Calculated properties

Formula  System  Method  Remark  Result
excess chlorine atom in a-W<sub>2</sub>N  in one cell, at the most stable site, with nearby atoms W 2.33, W 2.43, W 2.54, W 2.54, W 2.55 Å away  r2SCAN  a most stable site has a host atom moved to another place, and a lower one may have been missed; a learned potential made the glass  ω<sub>min</sub> of the three Cl vibrational modes in the frozen-host approximation 256 1/cm; ν<sub>2</sub> of Cl (fixed host, ν<sub>1</sub> ≤ ν<sub>2</sub> ≤ ν<sub>3</sub>) 340 1/cm; vibration frequency of the stiffest of the three chlorine modes in a static host 402 1/cm
interstitial chlorine just below the scandium-terminated (010) surface of ScSi  axes c < a < b, 1.7 Cl atoms/nm², most stable site 2.15 to 4.3 Å deep  rev-vdW-DF2  metastable, as a structure with a displaced host atom lies over 1 eV lower  Cl vib. freq. (fixed host, min. of 3 modes) 315 1/cm; ν<sub>mid</sub>(Cl) (middle of 3 modes, fixed host) 319 1/cm; highest of three vibrational eigenfrequencies with only the Cl atom free to move 337 1/cm
transition state for Cl diffusion into the Si-terminated tetragonal MoSi<sub>2</sub>(112) surface  1.2 Cl atoms/nm², between its most stable site up to 2.15 Å deep and that 2.15 to 4.3 Å deep  rev-vdW-DF2  the saddle leads to a state with a displaced host atom  smaller of the two chlorine normal-mode frequencies transverse to the reaction path with the host immobilized 302 1/cm; Cl vibrational frequency (higher of two transverse modes, frozen lattice) 387 1/cm